(010)-oriented 180° domain boundary in polar orthorhombic HfO2, space group Pca2_1, with the tetragonal pattern reversed and the polar layers in register, which is locally Pbca, strained across the polar axis by -1.5% along a and 0% along b by LDA on r2SCAN+rVV10 geometries (remark: not checked against measurements) => wall energy -47.4 mJ/m², barrier for the whole wall to move one step (with oxygen crossing the cation plane) 255.6 mJ/m²
Si2H6 adsorbed on fluorinated wurtzite ZnO(10-10), with 11.9 F per nm², coverage 0.75 per nm², intact by ωB97M-V//r2SCAN+rVV10 (remark: not checked against measurements; the surface is metastable, as it has a lower form; at best metastable, as a reacted form is lower in r2SCAN+rVV10) => adsorption energy (negative if bound) -0.50 eV
amorphous In-Zn-O with In:Zn = 2:1, In atom (bonded to 5 O; 2.84 Å from the defect) at an O vacancy (charge 0; the missing O was bonded to 3 In; nearest metals In at 1.7 Å, In at 1.8 Å, In at 2.8 Å, In at 3.3 Å and In at 3.7 Å) by r2SCAN meta-GGA (remark: such values missed their lab check, which had only other elements; a learned potential made the glass) => quadrupole coupling C_Q of ¹¹⁵In 330 MHz, field-gradient asymmetry η 0.48
gas-phase ligand exchange Pt(acac)2 + AlCl3 → Pt(acac)Cl + Al(acac)Cl2, acac: acetylacetonate by ωB97X-D3(BJ) => reaction entropy at 298 K and 1 bar 51.5 J/(mol K), zero-point contribution to the reaction enthalpy -5.8 kJ/mol
a-Al2O3 (7.2 OH/nm²), reaction [C6H6N]* + WCl5 → Cl* + [C6H6N]WCl4 at a full inhibitor layer of aniline (bound by aniline + OH* → C6H6N* + H2O; 4.5 per nm²), cell footprint 1.11 nm² by rev-vdW-DF2//r2SCAN+rVV10 (remark: not checked against measurements; one patch of a glass that a learned potential made; the slab has a lower form; the top may be a constrained point on the way into the layer) => transition-state energy (relative to the separated reactants) 2.12 eV, activation barrier (from the adsorbed state) 2.54 eV
clean molybdenum (110) surface, trimethylgallium adsorbed on a full inhibitor layer of (dimethylamino)trimethylsilane (bound by SiMe3(NMe2) → SiC5H14N* + ½ H2; 2.0 per nm²), less one molecule per cell,, cell footprint 1.54 nm² by r2SCAN+rVV10 => shortest distance from the molecule's Ga to the surface's Mo 2.71 Å, height of the precursor's Ga above the undisturbed layer's top heavy atom -2.6 Å, net Bader charge of the adsorbed molecule -0.64 e
first transition state in the aqueous cleavage of the Si-Si bond of Si(SiH3)(OH)2-SiH3 (a cluster model of silicon) by OH⁻, 3 further explicit waters, etchant at 1 mol/L, associative path; at this point: Si-O forms by ωB97M-V/SMD//B3LYP-D4 => Si-Si Wiberg bond order (bond to the leaving group) 0.92, intrinsic atomic orbital charge on the central Si 1.08 e, intrinsic atomic orbital charge on the leaving Si 0.31 e, Si-O Wiberg bond order (forming bond) 0.15
Al(N,N'-dimethylacetamidinate)(CH3) fragment on Al/Sc-terminated Al3Sc(111), Me-amd: N,N'-dimethylacetamidinate by rev-vdW-DF2 (remark: this method missed its lab check) => formation energy (against Al(s), CH4(g), NH3(g) and H2(g)) 2.78 eV
IrAl [Pm-3m, no. 221], antiphase boundary on (112), 1/2[11-1] translation, with the structure then moved off ideal parallel to the fault plane by r2SCAN meta-GGA (remark: rough) => expansion normal to the fault 0.29 Å
Ba-doped orthorhombic Pbcn HfO2 with 3.12% of cation sites doped and charge-compensating O vacancies on 1.56% of O sites, fully relaxed, single Hf31BaO63 SQS by r2SCAN+rVV10 => effective coordination number of Ba 6.1, mean bond length of Ba 2.582 Å, effective coordination number of Hf 5.7, mean bond length of Hf 2.078 Å, effective coordination number of O 2.8, mean bond length of O 2.079 Å
vaporization of 1/4 Mo4F20(s) as MoF5(g), crystalline molecular solid, C2/m symmetry, primitive-cell Z = 1 by r2SCAN-D4//rev-vdW-DF2 (remark: the same calculation in rev-vdW-DF2 missed its lab check on differences between like compounds) => static sublimation energy (no vibrations) 116.4 kJ/mol, sublimation enthalpy at 298 K 111.3 kJ/mol
amorphous In-Ga-O with In:Ga = 1:1, O atom (neighbours Ga at 1.89 Å (which has 5 O), In at 2.13 Å (5 O), In at 2.14 Å (6 O)), pristine, quenched model 4, 1 eV broadening, energies calibrated against the measured ZnO peak by r2SCAN with a full core hole (remark: not checked against measurements; a learned potential made the glass) => peak cross-section of the O K-edge absorption (1st of 3 peaks) 1.01 Mb, peak cross-section of the O K-edge absorption (2nd of 3 peaks) 0.73 Mb, peak cross-section of the O K-edge absorption (3rd of 3 peaks) 0.59 Mb
Al atom inserted into amorphous Si2N2O, charge state q = 0, lowest-energy site per supercell, averaged over supercells by DD-PBE0 on r2SCAN geometries (remark: not checked against measurements; a learned potential made the glass; charge or spin leaves the guest in some cells; the guest binds to a flaw of the glass in some cells; the glass settled further in some cells) => solution energy (against a free Al atom) -3.10 eV
monoclinic Hf0.5Zr0.5O2, space group P21/c, with Sc on 12.5% and Nb on 12.5% of cation sites, fully relaxed, single Hf12Zr12Sc4Nb4O64 SQS by DFT-LDA (remark: not checked against measurements) => mean optical permittivity 5.37
CoSi [P213, no. 198], free-standing 1.21 nm diameter [100] nanowire, longitudinal transport at 300 K, one 48-atom Co24Si24 unit per period by RPBE on rescaled r2SCAN geometries (remark: not checked against measurements; functionals differ widely on its moments; the k-mesh may miscount a channel) => ballistic conductance (Fermi level shifted by -0.2 eV) 3.19 G₀, ballistic conductance (Fermi level shifted by -0.1 eV) 3.39 G₀, ballistic conductance (Fermi level shifted by +0.1 eV) 2.72 G₀, ballistic conductance (Fermi level shifted by +0.2 eV) 2.87 G₀
unsupported (001) thin film of I41/amd anatase TiO2 with a thickness of 6 metal-atom layers, both in-plane lattice parameters strained by -2%, bare faces by one-shot HSE06 on r2SCAN+rVV10 orbitals and geometries (remark: not checked against measurements; the k-mesh can miss a band edge) => ionisation energy (mean of both faces) 7.71 eV